DFT results

Crystal  Symmetry  System  Theory  Swap energy ΔE_swap for two nearby atoms [eV]
Al2Ge2O7  C2/c  Al and Ge on each other's sites, charge: 0  r²SCAN  0.80
Tm2Pt  Pnma  Pt_Tm–Tm_Pt double antisite, charge: 0  r²SCAN  3.19
wolframite-type NiMoO4  P2/c  Mo and Ni on each other's sites, charge: 0  r2SCAN+U  3.59
InGa3O6  P-1  Ga_In–In_Ga double antisite, charge: 0  r²SCAN  0.05
ZrTi2N  Cmmm  Ti_Zr–Zr_Ti double antisite, charge: 0  r²SCAN  0.66
YBiO3  Pnma  Bi_Y–Y_Bi double antisite, charge: 0  r²SCAN  0.55
La3Au3Sb4  I-43d  Au_Sb–Sb_Au double antisite, charge: 0  r2SCAN+rVV10  3.83
Sr2CrSbO6  C2/m  Cr and Sb on each other's sites, charge: 0  r2SCAN+U  1.00
weberite Na2CuGaF7  -  Cu_Ga–Ga_Cu double antisite, charge: 0  r²SCAN  0.41
Cu6InO8  Fm-3m  Cu_In–In_Cu double antisite, charge: 0  r²SCAN  2.92
L12 TaIr3  Pm-3m  Ir and Ta on each other's sites, charge: 0  r²SCAN  4.02
CdZn3S4  P-43m  Cd_Zn–Zn_Cd double antisite, charge: 0  r²SCAN  -0.08